CO<sub>2</sub>(ads) on Mo<sub>5</sub>Si<sub>3</sub>(110) with Si termination by detailed balance with unit sticking on rev-vdW-DF2 (remark: this method missed its lab check on binding energies) → log10 k<sub>des</sub> (s⁻¹) at 200 °C 9.8, log10 k<sub>des</sub> (s⁻¹) at 300 °C 10.9, log10 k<sub>des</sub> (s⁻¹) at 400 °C 11.7
tetragonal (P4mm) PbZr<sub>0.5</sub>Ti<sub>0.5</sub>O<sub>3</sub>(001) sandwiched between SrO-terminated SrNbO<sub>3</sub>(001) electrodes under short-circuit conditions, 17 cation planes thick, ending in (Zr,Ti)O2, ordered alloy, cubic perovskite SrNbO3 strained to fit the film, abrupt single-domain model by RPBE on r2SCAN+rVV10 geometries (remark: not checked against measurements; sensitive to the k-mesh; carriers spilled into the film in r2SCAN+rVV10, so barriers and fields reflect a pinned band edge, not the interface) → internal electric field along the film normal (positive along the polarization) -2.4 MV/cm
a-InGaO (In:Ga = 1:2), O atom (bonded to 1 In and 2 Ga; 3.30 Å from the defect) at interstitial H (charge -1; as a hydroxyl; nearest metals Ga at 2.3 Å, Ga at 2.6 Å, Ga at 2.7 Å, In at 2.8 Å and Ga at 3.1 Å) by r²SCAN (remark: such values missed their lab check; a learned potential made the glass; metals trap two of the electrons, and in HSE06 such forms are almost never as stable as charge +1; includes a lasting rearrangement of the glass) → oxygen-17 quadrupolar coupling C_Q 2.32 MHz, asymmetry parameter η of the electric field gradient tensor 0.77
monoclinic HfO<sub>2</sub>, B<sub>Hf</sub> defect, in its lowest form at each charge by DD-r2SCAN (remark: not checked against measurements) → (0/−) CTL above the VBM 1.32 eV, pressure coefficient of the (0/-1) transition level relative to the valence band maximum 8 meV/GPa, rate of change with pressure of E<sub>C</sub> − E<sub>T</sub> for the (0/-1) level 0 meV/GPa
amorphous MoO<sub>3</sub> surface (4.1 OH nm⁻²) representing the native oxide on Mo relative to the amorphous SiO<sub>2</sub> surface (4.1 OH nm⁻²), initial uptake of MoOCl4 with no inhibitor, precursor at 10 Pa by transition-state theory on rev-vdW-DF2//r2SCAN+rVV10 (no better than guessing on published processes) (remark: this method missed its lab check on sticking probabilities; first steps on ideal surfaces, not a film's selectivity; one patch of a glass that a learned potential made; the limits are for a further step that takes 1 s or no time; the slab has a lower form; this approach missed its lab check on selectivity; uptake on oxidised Mo is rough) → lower limit of log10 of the uptake rate on oxidised Mo over that on SiO<sub>2</sub> at 250 °C -8.3, lower limit of log10 of the uptake rate on oxidised Mo over that on SiO<sub>2</sub> at 400 °C -9.3, lower limit of log10 of the uptake rate on oxidised Mo over that on SiO<sub>2</sub> at 550 °C -9.9, upper limit of the base-10 logarithm of the uptake rate on oxidised molybdenum relative to SiO<sub>2</sub> at 250 °C -1.9, upper limit of the base-10 logarithm of the uptake rate on oxidised molybdenum relative to SiO<sub>2</sub> at 400 °C -1.4, upper limit of the base-10 logarithm of the uptake rate on oxidised molybdenum relative to SiO<sub>2</sub> at 550 °C -1.0
amorphous In-Ga-Zn oxide (In:Ga:Zn = 1:3:6), Zn atom (bonded to 3 O; to 4 O without the defect; 2.92 Å from the defect) at an O vacancy (charge +2; the missing O was bonded to 1 Ga and 3 Zn; nearest metals Ga at 2.1 Å, Zn at 2.4 Å, Zn at 2.4 Å, Zn at 2.6 Å and Zn at 2.9 Å) by LAK on r2SCAN geometries (remark: such values missed their lab check; a learned potential made the glass; includes a lasting rearrangement of the glass) → nuclear quadrupole coupling constant C_Q of ⁶⁷Zn 41.8 MHz
gas-phase ion-pair formation e⁻ + EtCOOH → CH3CHC(O)OH⁺ + H⁻ + e⁻, parent molecule: propionic acid by ωB97M-V//ωB97X-D3(BJ) (remark: not checked against measurements) → E<sub>th</sub> (thermochemical, 0 K) 11.61 eV
aqueous half-reaction [Cu(OH)2(H2O)3] + e⁻ ⇌ [Cu(OH)2]⁻ + 3 H2O by ωB97M-V/SMD//B3LYP-D4 with 12 explicit outer waters (remark: the method's mean absolute error on like measurements is 0.19 V) → standard reduction potential vs. SHE -0.06 V
HfCp(NMe2)3 adsorbed on amorphous InGaZnO4 with 6.9 OH per nm², coverage 0.86 per nm², intact by ωB97M-V//r2SCAN+rVV10 (remark: not checked against measurements; one small patch, and a learned potential made the glass; the surface is metastable, as it has a lower form) → ΔE<sub>ads</sub> (negative means binding) -2.63 eV
Al (Fm-3m, #225), Cd solute atom at an Al lattice site, coherent TB on (111), by r2SCAN (VASP) (remark: this method missed its lab check; no larger than its uncertainty) → Δγ per 1% of sites (dilute random solution estimate) -0.4 mJ/m²
reaction cyclo[CCHCHCHCH]* → CHCHCHCHC* on Si-terminated C54-TiSi2(111) by harmonic transition-state theory on r2SCAN+rVV10//rev-vdW-DF2 (remark: the same calculation in rev-vdW-DF2 missed its lab check on barriers; the surface itself rearranges) → log10 of the forward rate constant in s⁻¹ at 200 °C -1.0, log10 of the forward rate constant in s⁻¹ at 300 °C 1.6, log10 of the forward rate constant in s⁻¹ at 400 °C 3.4, log10 of the reverse rate constant in s⁻¹ at 300 °C 0.0
the reaction cyclo[C(CHCH)CCCHCH]* + O* → cyclo[C(CHC)CCCHCH]* + OH* on Ru(10-15) by rev-vdW-DF2 (remark: this method missed its lab check) → E<sub>a</sub> relative to separately adsorbed reactants 1.41 eV
gas-phase dissociative ionization e⁻ + HfH(NMe2) → HfH⁺ + NMe2 + 2 e⁻ by CCSD(T)//ωB97X-D3(BJ) (remark: not checked against measurements; the spin-orbit correction may lower a closed shell slightly too much) → E<sub>th</sub> (thermochemical, 0 K) 11.03 eV
the gas-phase oxidative addition RhCl(CO) + CH3OH → RhH(CH3O)Cl(CO) by ωB97X-D3(BJ) → Hirshfeld charge of Rh in the first reactant 0.40 e, length of the reacting O–H bond in the second reactant 0.96 angstrom, Mayer's bond order for the reacting oxygen-hydrogen bond in the second-listed reactant 0.98, Hirshfeld charge on O in the second reactant -0.26 e
gas-phase reaction Cr(CO)5(PH3) → Cr(CO)4(PH3) + CO by a collision-limit estimate on CCSD(T)//PBE0-D3(BJ) (remark: not checked against measurements; the program warned about an electronic state) → upper bound on log10(k∞/s⁻¹) at 200 °C -0.7, upper bound on log10(k∞/s⁻¹) at 300 °C 2.8, upper bound on log10(k∞/s⁻¹) at 400 °C 5.2
amorphous mixed oxide of indium, gallium and zinc in the atomic proportions 1:1:4, Zn atom (bonded to 4 O; 3.68 Å from the defect) at an O vacancy holding two H (charge +2; as one H on metal and a hydroxyl; the missing O was bonded to 1 Ga and 2 Zn; nearest metals Ga at 1.8 Å, Zn at 1.9 Å, Zn at 2.9 Å, Ga at 3.3 Å and Zn at 3.4 Å) by r²SCAN (remark: not checked against measurements; a learned potential made the glass; without the cell's charged background, about 0.2 eV higher per unit of positive charge; with the core hole its sign may differ) → ΔE<sub>B</sub>(Zn 1s, initial state) with respect to the pristine-film Zn average -0.14 eV, ΔE<sub>B</sub>(Zn 1s, initial state) with respect to the same site in the defect-free cell 0.04 eV
the third transition state in the aqueous cleavage of the Ge-Ge bond of GeF3-GeH3 (a cluster model of germanium) by HF2⁻, 3 further explicit waters, etchant at 1 mol/L, associative path; at this point: Ge-Ge breaks by ωB97M-V/SMD//B3LYP-D4 → Ge-Ge WBO (bond to leaving group) 0.07, IAO partial charge of the central Ge 1.94 e, intrinsic atomic orbital (IAO) charge of the departing germanium -0.35 e
O-deficient site (V_O) with added N close to the a-Al<sub>2</sub>O<sub>3</sub>/a-InGaZnO<sub>4</sub> interface, 2.4 Å into the amorphous InGaZnO4 from interface 1 by HSE06 (remark: one site in one model; a nearby site is lower; a lower state of another sort isn't counted; a lower structure may be missing; includes a wider rearrangement of the stack; its depth differs with its charge; not checked against measurements) → ΔE of the passivation reaction with N<sub>2</sub> molecules as reference, E<sub>F</sub> = midgap of a-InGaZnO<sub>4</sub> (ΔE < 0 exothermic) 1.80 eV, E<sub>reaction</sub> (passivation by NH<sub>3</sub>, −3/2 H<sub>2</sub>) at E<sub>F</sub> = E<sub>midgap</sub> of a-InGaZnO<sub>4</sub>, negative for exothermic 2.91 eV
pristine TiN (100) facet, surface Ti atom (bonded to 5 N, and to O of the adsorbate; 0.1 Å below the adsorbate-free surface's top heavy atom) beside intact adsorbed acetic acid, coverage 0.86 per nm² by r2SCAN ΔSCF on r2SCAN+rVV10 geometries (remark: its lab check passed, but had no case like this) → XPS chemical shift of Ti 2p3/2 from the substrate component 0.19 eV, initial-state component of the Ti 2p3/2 binding energy shift with respect to the substrate line 0.31 eV, final-state component of the Ti 2p3/2 CLS (referenced to the substrate line) -0.12 eV
reaction iPr-amd* → CH3CH(CH3)NCCH3* + CH3CH(CH3)N* on Ni/Si-terminated NiSi(111), iPr-amd: N,N'-diisopropylacetamidinate by rev-vdW-DF2 (remark: not checked against measurements) → ΔE<sub>rxn</sub> (species adsorbed separately) -0.68 eV
bare Ir(111) surface, reaction aniline → NHPh* + H* (by N-H scission), 1.02 nm² cell by RPBE//r2SCAN+rVV10 (remark: r2SCAN+rVV10 missed its lab check on barriers) → activation energy from the adsorbed state 1.03 eV, transition-state energy relative to the separated reactants 0.75 eV
β-Si<sub>3</sub>N<sub>4</sub>, H<sub>i</sub> defect, charge +1, no free-carrier scattering, 1e20 defects/cm³, averaged over directions by HSE06 (partly with r2SCAN force constants) + T-matrix and Boltzmann transport (remark: the same calculation in r2SCAN missed its lab check on dopants that give free carriers; the defect's scattering is probably a little low; this method makes the pure crystal's conductivity far too high) → increase in thermal resistivity at 300 K 0.78 m K/kW
unsupported (110) nanosheet comprising 4 cationic layers of t-ZrO<sub>2</sub> (P42/nmc), indexed on a 3.6 × 3.6 × 5.2 Å cell, with 2 × (O replaced by 2 F) on each face per 26 Å² cell by r2SCAN on r2SCAN+rVV10 geometries (remark: not checked against measurements) → energy of the parent bulk crystal relative to the bulk monoclinic (P21/c) phase 79.8 meV per cation
bixbyite In<sub>2</sub>O<sub>3</sub> (Ia-3, #206), N<sub>i</sub> defect, charge 0, spin 1/2, about C1 symmetry, nucleus: O with 4 In at 2.14 to 2.25 Å, 2.78 Å from the atom with the most spin by HSE06 → net p-electron spin within the atom's projector augmented-wave sphere 0.015 electrons
reaction step from AlH<sub>3</sub>Br* and MoO<sub>2</sub>Br* to MoHO<sub>2</sub>Br* and AlH<sub>2</sub>Br* on the Mo(110) facet by r2SCAN+rVV10//rev-vdW-DF2 (remark: this method puts whole depositions too far uphill; a bond is so stretched that an adsorbate may be little more than its pieces) → ΔE<sub>rxn</sub> (species adsorbed separately) 0.05 eV
diamond (C), Cu<sub>C</sub> defect, charge -1, spin 1, about C2v symmetry, nucleus: C with 4 C at 1.53 to 1.55 Å, 3.97 Å from the atom with the most spin, mean of 4 alike by r2SCAN on HSE06 geometries → Voronoi spin population of the atom 0.027 electrons
TaC (Fm-3m, #225), random distribution of O on the C sublattice, 5.8 per 100 lattice sites, or 12% of the C sites, atoms at rest, averaged over directions by r2SCAN + Kubo-Greenwood on PBEsol geometries (remark: not checked against measurements) → ρ<sub>res</sub> 48.7 μΩ·cm, ratio of residual resistivity ρ<sub>0</sub> to defect content 8.4 μΩ cm per % of sites
neutral V atom interacting with a neutral Cr atom in vacuum, lowest electronic state found, relative to the separate atoms by scalar-relativistic Hartree-Fock (remark: not checked against measurements) → interaction energy at a separation of 1.8 Å 3.856 eV
reaction N2* → 2 N* on Al-terminated θ-CuAl2(001) by r2SCAN+rVV10//rev-vdW-DF2 (remark: not checked against measurements; the surface itself rearranges) → ΔE<sub>rxn</sub> (species adsorbed separately) -2.85 eV
adsorbed NO on the Ni-terminated (100) surface of δ-Ni<sub>2</sub>Si (axis convention b < a < c) by r2SCAN+rVV10//rev-vdW-DF2 (remark: the same calculation in rev-vdW-DF2 missed its lab check on binding energies) → adsorption free energy in the harmonic approximation at 200 °C and 10 Pa -1.03 eV, adsorption free energy in the harmonic approximation at 300 °C and 10 Pa -0.80 eV, adsorption free energy in the harmonic approximation at 400 °C and 10 Pa -0.57 eV
gas-phase dissociation Rh(EtCp)(CO)⁻ → Rh(CO)⁻ + EtCp by ωB97M-V//ωB97X-D3(BJ) (remark: not checked against measurements) → dissociation energy D_0 3.41 eV
splitting of the germanium–hydrogen bond of Ge(GeH<sub>3</sub>)<sub>2</sub>(SiH<sub>3</sub>)–H (a cluster mimicking SiGe) by the OH⁻ anion in water, 3 further explicit waters, etchant at 1 mol/L, an alternative to the lowest path found, direct path with no adduct by r2SCAN-D4/SMD//B3LYP-D4 (remark: this method missed its lab check; ωB97M-V's barriers for Ge and SiGe are far above those from measured etch rates) → effective activation Gibbs energy at 25 °C (maximum rise above the lowest preceding minimum, reactants included) 121.5 kJ mol⁻¹